| formula | system | functional | remark | share of the mode's kinetic energy (on the defect's P) | share of the mode's kinetic energy (on a P 2.25 Å from the defect's P) | share of the mode's kinetic energy (on a P 2.30 Å from the defect's P) | share of the mode's kinetic energy (on a P 2.31 Å from the defect's P) | angle of the motion from a ⟨111⟩ direction (for the defect's P) [degrees] |
|---|---|---|---|---|---|---|---|---|
| InP | Mg atom occupying an In lattice site paired with a P antisite on the In site (MgIn–PIn), charge 0, C1 symmetry, local vibrational mode: the highest of 12 found about its light atoms | r2SCAN | further local modes may be missing | 0.53 | 0.27 | 0.07 | 0.05 | 15 |